{"formula": "tetragonal La2Mn2O3Se2", "sg": "I4/mmm, tetragonal", "xc": "r²SCAN", "root-mean-square displacement of La along one axis at 0 K [angstrom]": 0.034, "root-mean-square displacement of Mn along one axis at 0 K [angstrom]": 0.052, "root-mean-square displacement of O along one axis at 0 K [angstrom]": 0.061, "root-mean-square displacement of Se along one axis at 0 K [angstrom]": 0.044}
{"formula": "trigonal Ba3CrNb2O9", "sg": "P-3m1, trigonal", "xc": "r2SCAN+U", "root-mean-square displacement of Ba along one axis at 0 K [angstrom]": 0.034, "root-mean-square displacement of Cr along one axis at 0 K [angstrom]": 0.036, "root-mean-square displacement of Nb along one axis at 0 K [angstrom]": 0.030, "root-mean-square displacement of O along one axis at 0 K [angstrom]": 0.056}
{"formula": "tetragonal SrCaMo2O8", "sg": "I-4m2, tetragonal", "xc": "r²SCAN", "root-mean-square displacement of Sr along one axis at 0 K [angstrom]": 0.040, "root-mean-square displacement of Ca along one axis at 0 K [angstrom]": 0.052, "root-mean-square displacement of Mo along one axis at 0 K [angstrom]": 0.037, "root-mean-square displacement of O along one axis at 0 K [angstrom]": 0.069}
{"formula": "tetragonal Ba2Sr2Bi2O", "sg": "I4/mmm, tetragonal", "xc": "r2SCAN+rVV10", "root-mean-square displacement of Ba along one axis at 0 K [angstrom]": 0.043, "root-mean-square displacement of Sr along one axis at 0 K [angstrom]": 0.044, "root-mean-square displacement of Bi along one axis at 0 K [angstrom]": 0.036, "root-mean-square displacement of O along one axis at 0 K [angstrom]": 0.073}
{"formula": "ZnGe(PO4)2", "sg": "C2/m", "xc": "r²SCAN", "root-mean-square displacement of Zn along one axis at 0 K [angstrom]": 0.053, "root-mean-square displacement of Ge along one axis at 0 K [angstrom]": 0.034, "root-mean-square displacement of P along one axis at 0 K [angstrom]": 0.037, "root-mean-square displacement of O along one axis at 0 K [angstrom]": 0.053}
{"formula": "monoclinic InRuO4", "sg": "P21/c, monoclinic", "xc": "r²SCAN", "root-mean-square displacement of In along one axis at 0 K [angstrom]": 0.034, "root-mean-square displacement of Ru along one axis at 0 K [angstrom]": 0.030, "root-mean-square displacement of O along one axis at 0 K [angstrom]": 0.055}
{"formula": "pyrite-type ZnSe2", "xc": "r²SCAN", "root-mean-square displacement of Zn along one axis at 0 K [angstrom]": 0.055, "root-mean-square displacement of Se along one axis at 0 K [angstrom]": 0.042}
{"formula": "triclinic BaP8", "sg": "P-1, triclinic", "xc": "r²SCAN", "root-mean-square displacement of Ba along one axis at 0 K [angstrom]": 0.042, "root-mean-square displacement of P along one axis at 0 K [angstrom]": 0.052}
{"formula": "tetragonal CaGaAlSe4", "sg": "P4/nbm, tetragonal", "xc": "r2SCAN+rVV10", "root-mean-square displacement of Ca along one axis at 0 K [angstrom]": 0.061, "root-mean-square displacement of Ga along one axis at 0 K [angstrom]": 0.043, "root-mean-square displacement of Al along one axis at 0 K [angstrom]": 0.053, "root-mean-square displacement of Se along one axis at 0 K [angstrom]": 0.044}
{"formula": "Ca4O3F2", "sg": "C2/m", "xc": "r²SCAN", "root-mean-square displacement of Ca along one axis at 0 K [angstrom]": 0.046, "root-mean-square displacement of O along one axis at 0 K [angstrom]": 0.058, "root-mean-square displacement of F along one axis at 0 K [angstrom]": 0.061}
{"formula": "monoclinic RbNbOBr4", "sg": "C2, monoclinic", "xc": "r2SCAN+rVV10", "root-mean-square displacement of Rb along one axis at 0 K [angstrom]": 0.058, "root-mean-square displacement of Nb along one axis at 0 K [angstrom]": 0.039, "root-mean-square displacement of O along one axis at 0 K [angstrom]": 0.064, "root-mean-square displacement of Br along one axis at 0 K [angstrom]": 0.051}
{"formula": "rhombohedral Ca2TeSe", "sg": "R-3m, rhombohedral", "xc": "r2SCAN+rVV10", "root-mean-square displacement of Ca along one axis at 0 K [angstrom]": 0.053, "root-mean-square displacement of Te along one axis at 0 K [angstrom]": 0.039, "root-mean-square displacement of Se along one axis at 0 K [angstrom]": 0.044}
{"formula": "trigonal MnS2", "sg": "P-3m1, trigonal", "xc": "r2SCAN+rVV10", "root-mean-square displacement of Mn along one axis at 0 K [angstrom]": 0.043, "root-mean-square displacement of S along one axis at 0 K [angstrom]": 0.049}
{"formula": "triclinic UH12C8O6", "sg": "P-1, triclinic", "xc": "r2SCAN+rVV10", "root-mean-square displacement of U along one axis at 0 K [angstrom]": 0.033, "root-mean-square displacement of H along one axis at 0 K [angstrom]": 0.139, "root-mean-square displacement of C along one axis at 0 K [angstrom]": 0.065, "root-mean-square displacement of O along one axis at 0 K [angstrom]": 0.070}
{"formula": "trigonal Bi4GeTe6S", "sg": "P-3m1, trigonal", "xc": "r2SCAN+rVV10", "root-mean-square displacement of Bi along one axis at 0 K [angstrom]": 0.038, "root-mean-square displacement of Ge along one axis at 0 K [angstrom]": 0.054, "root-mean-square displacement of Te along one axis at 0 K [angstrom]": 0.040, "root-mean-square displacement of S along one axis at 0 K [angstrom]": 0.060}
{"formula": "rhombohedral FeZr3F15", "sg": "R-3c, rhombohedral", "xc": "r2SCAN+U", "root-mean-square displacement of Fe along one axis at 0 K [angstrom]": 0.038, "root-mean-square displacement of Zr along one axis at 0 K [angstrom]": 0.032, "root-mean-square displacement of F along one axis at 0 K [angstrom]": 0.062}
{"formula": "monoclinic Sr3MgGe2O8", "sg": "C2/c, monoclinic", "xc": "r²SCAN", "root-mean-square displacement of Sr along one axis at 0 K [angstrom]": 0.044, "root-mean-square displacement of Mg along one axis at 0 K [angstrom]": 0.050, "root-mean-square displacement of Ge along one axis at 0 K [angstrom]": 0.035, "root-mean-square displacement of O along one axis at 0 K [angstrom]": 0.063}
{"formula": "cubic Dy4Rh7Ge6", "sg": "Im-3m, cubic", "xc": "r²SCAN", "root-mean-square displacement of Dy along one axis at 0 K [angstrom]": 0.034, "root-mean-square displacement of Rh along one axis at 0 K [angstrom]": 0.034, "root-mean-square displacement of Ge along one axis at 0 K [angstrom]": 0.038}
{"formula": "mullite-type LaMn2O5", "xc": "r2SCAN+U", "root-mean-square displacement of La along one axis at 0 K [angstrom]": 0.031, "root-mean-square displacement of Mn along one axis at 0 K [angstrom]": 0.036, "root-mean-square displacement of O along one axis at 0 K [angstrom]": 0.053}
{"formula": "triclinic Cu3Mo2O8(OH)2", "sg": "P-1, triclinic", "xc": "r²SCAN", "root-mean-square displacement of Cu along one axis at 0 K [angstrom]": 0.044, "root-mean-square displacement of Mo along one axis at 0 K [angstrom]": 0.037, "root-mean-square displacement of O along one axis at 0 K [angstrom]": 0.064, "root-mean-square displacement of H along one axis at 0 K [angstrom]": 0.134}
{"formula": "triclinic In2O(PO4)", "sg": "P-1, triclinic", "xc": "r²SCAN", "root-mean-square displacement of In along one axis at 0 K [angstrom]": 0.035, "root-mean-square displacement of P along one axis at 0 K [angstrom]": 0.039, "root-mean-square displacement of O along one axis at 0 K [angstrom]": 0.056}
{"formula": "trigonal GaGeO3", "sg": "P-31m, trigonal", "xc": "r²SCAN", "root-mean-square displacement of Ga along one axis at 0 K [angstrom]": 0.036, "root-mean-square displacement of Ge along one axis at 0 K [angstrom]": 0.034, "root-mean-square displacement of O along one axis at 0 K [angstrom]": 0.052}
{"formula": "orthorhombic BaPd", "sg": "Cmcm, orthorhombic", "xc": "r²SCAN", "root-mean-square displacement of Ba along one axis at 0 K [angstrom]": 0.044, "root-mean-square displacement of Pd along one axis at 0 K [angstrom]": 0.050}
{"formula": "GeSi3O8", "sg": "P3221", "xc": "r²SCAN", "root-mean-square displacement of Ge along one axis at 0 K [angstrom]": 0.037, "root-mean-square displacement of Si along one axis at 0 K [angstrom]": 0.042, "root-mean-square displacement of O along one axis at 0 K [angstrom]": 0.060}